compound	case	functional	remark	result
GaN	Ge–N defect pair (Ge(Ga)–N(i)), in its lowest form at each charge	HSE06	not checked against measurements	formation energy change ΔE_form at the VBM for defect charge +1 and a -1.5% hydrostatic change in cell volume 214 meV; formation energy change ΔE_form at the VBM for defect charge +1 and a +1.5% hydrostatic change in cell volume -206 meV; E_form(ε_biax = -2%) − E_form(ε_biax = 0), (001) plane, q = +1, EF = EV 461 meV; E_form(ε_biax = +2%) − E_form(ε_biax = 0), (001) plane, q = +1, EF = EV -327 meV; formation enthalpy change of the defect in charge state +1 with uniaxial loading along [100] to -1% strain, preferred orientation, Fermi energy at the valence-band edge 59 meV; formation enthalpy change of the defect in charge state +1 with uniaxial loading along [100] to +1% strain, preferred orientation, Fermi energy at the valence-band edge -101 meV
4H-SiC	Si–Si defect pair (Si(C)–Si(C)), in its lowest form at each charge	HSE06	not checked against measurements	formation energy change ΔE_form at the VBM for defect charge +1 and a -1.5% hydrostatic change in cell volume 629 meV; formation energy change ΔE_form at the VBM for defect charge +1 and a +1.5% hydrostatic change in cell volume -616 meV; E_form(ε_biax = -2%) − E_form(ε_biax = 0), (001) plane, q = +1, EF = EV 1370 meV; E_form(ε_biax = +2%) − E_form(ε_biax = 0), (001) plane, q = +1, EF = EV -1190 meV; formation enthalpy change of the defect in charge state +1 with uniaxial loading along [100] to -1% strain, preferred orientation, Fermi energy at the valence-band edge 191 meV; formation enthalpy change of the defect in charge state +1 with uniaxial loading along [100] to +1% strain, preferred orientation, Fermi energy at the valence-band edge -283 meV
baddeleyite-type HfO2	C–Y defect pair (C(O)–Y(Hf)), in its lowest form at each charge	HSE06	the supercell may bias an open shell's anisotropy; not checked against measurements	change in defect formation energy at -1.5% volumetric strain under hydrostatic deformation, charge state 0 184 meV; change in defect formation energy at +1.5% volumetric strain under hydrostatic deformation, charge state 0 -173 meV; change in defect formation energy at -2% biaxial strain in the (001) plane for charge state 0 491 meV; change in defect formation energy at +2% biaxial strain in the (001) plane for charge state 0 -509 meV; strain-induced shift in formation energy for charge state q = 0, uniaxial stress along [100], ε = -1% 111 meV; strain-induced shift in formation energy for charge state q = 0, uniaxial stress along [100], ε = +1% -116 meV
cubic diamond (C)	Be–N defect pair (Be(C)–N(C)), in its lowest form at each charge	HSE06	-	formation energy change ΔE_form at the VBM for defect charge -1 and a -1.5% hydrostatic change in cell volume 130 meV; formation energy change ΔE_form at the VBM for defect charge -1 and a +1.5% hydrostatic change in cell volume -131 meV; E_f(ε) − E_f(0) for charge state q = -1 with EF at the VBM, biaxial strain ε = -2% in the (001) plane, most favorable orientation 145 meV; E_f(ε) − E_f(0) for charge state q = -1 with EF at the VBM, biaxial strain ε = +2% in the (001) plane, most favorable orientation -575 meV; formation enthalpy change of the defect in charge state -1 with uniaxial loading along [110] to -1% strain, preferred orientation, Fermi energy at the valence-band edge 17 meV; formation enthalpy change of the defect in charge state -1 with uniaxial loading along [110] to +1% strain, preferred orientation, Fermi energy at the valence-band edge -145 meV
AlN	C–Ga defect pair (C(N)–Ga(Al)), in its lowest form at each charge	HSE06	not checked against measurements	formation energy change ΔE_form at the VBM for defect charge -1 and a -1.5% hydrostatic change in cell volume 125 meV; formation energy change ΔE_form at the VBM for defect charge -1 and a +1.5% hydrostatic change in cell volume -124 meV; E_form(ε_biax = -2%) − E_form(ε_biax = 0), (001) plane, q = -1, EF = EV 434 meV; E_form(ε_biax = +2%) − E_form(ε_biax = 0), (001) plane, q = -1, EF = EV -447 meV; formation enthalpy change of the defect in charge state -1 with uniaxial loading along [100] to -1% strain, preferred orientation, Fermi energy at the valence-band edge 82 meV; formation enthalpy change of the defect in charge state -1 with uniaxial loading along [100] to +1% strain, preferred orientation, Fermi energy at the valence-band edge -82 meV